Compound	Space group	Case	Theory	Remark	Result	experiment
rhombohedral NaLiGeTeO$_{6}$	R3	substitutional indium impurity at the germanium site, 1/4 substitution	DFT-r2SCAN	-	net magnetic moment of the simulation cell (spin only) 0.999 μB; maximum local spin moment 0.117 μB	-
TiSiC2	P3m1	In substituting for Si (site 3 of 3), 16.7% In	DFT-PBEsol	doubtful	net magnetic moment of the simulation cell (spin only) 0.306 μB; maximum local spin moment 0.136 μB	-
silver(001) slab	-	12.4 Å thick film	PET-OMat-S (machine-learned potential)	-	surface energy 0.78 J/m2	Ag (Fm-3m): mean surface energy 1.14 J/m² (crystal-vapour)
orthorhombic ordered Hf$_{0.25}$Zr$_{0.75}$O$_{2}$	Amm2	substitutional niobium impurity at the zirconium site (site 2 of 2), 1/6 substitution	rVV10	doubtful: it includes the strain energy of another functional's geometry	substitution energy E$_{sub}$ 3.23 eV	-
monoclinic CuMgS$_{2}$	C2/m	-	DFT-PBEsol	-	calculated band gap 0.00 eV	-
orthorhombic ordered W$_{0.5}$Mo$_{0.5}$Se$_{1.5}$Te$_{0.5}$	Pmn2$_{1}$	2D sheet, layer number N = 1	r²SCAN+rVV10	-	calculated band gap 1.46 eV	-
schiavinatoite (BNbO$_{4}$)	-	(110) facet, 4.4 Å thick film	DFT-PBEsol	doubtful: it includes the strain energy of another functional's geometry	surface energy 1.46 J/m2	-
orthorhombic silicon diselenide	-	neutral interstitial selenium, biaxially strained by +1.5% in the (100) plane, cell of 36 atoms	rev-vdW-DF2	-	calculated widest DOS gap near the Fermi level E$_{F}$ 1.389 eV; calculated HOMO-LUMO energy gap ΔE$_{HL}$ 1.389 eV	undoped SiSe2 (phase not stated): band gap 2.4 eV
monoclinic zirconia(010) slab	P2$_{1}$/c	5.2 Å thick film	DFT-r2SCAN	-	VBM depth below vacuum 3.97 eV	-
tetragonal In$_{2}$AsN	P4/mmm	-	DFT-PBEsol	-	calculated density 7.372 g/cm³; average nearest-neighbor distance 2.614 Å; average nearest-neighbor distance around N (CN = 6) 2.618 Å; average nearest-neighbor distance around As (CN = 6) 2.618 Å	-
trigonal ZrTi$_{2}$N$_{3}$(10-10) slab	P-3m1	10.6 Å thick film	PET-MAD-S 1.6 (machine-learned potential)	-	surface energy 2.79 J/m2	-
β-ditantalum nitride	-	-	DFT-r2SCAN	-	density of states within about 0.4 eV of the Fermi energy 0.340 states/eV per atom	-
orthorhombic WTiRu$_{2}$O$_{8}$	Cmm2	substitutional fluorine impurity at the oxygen site (site 1 of 4), 3.12% F substitution	DFT-PBE	-	cell parameter a 6.698 Å; b lattice parameter 6.817 Å; unit-cell edge length c 5.757 Å; ⟨d$_{NN}$⟩ (dopant site, 3-fold coordination) 2.175 Å; relative change in volume per atom 0.706 %	-
cubic ordered LiZn$_{0.75}$Cd$_{0.25}$As	P-43m	-	PBE+D3(BJ)+U	-	conduction-band effective mass 0.09 m0	-
B2 LiHg	-	substitutional zirconium impurity at the lithium site, 1/16 substitution	DFT-PBEsol	-	density of states within about 0.4 eV of the Fermi energy 0.382 states/eV per atom	-
monoclinic ordered W$_{0.5}$Mo$_{0.5}$CS(010) slab	Cm	3.7 Å thick film	DFT-PBE	doubtful: it includes the strain energy of another functional's geometry	surface energy -0.66 J/m2	-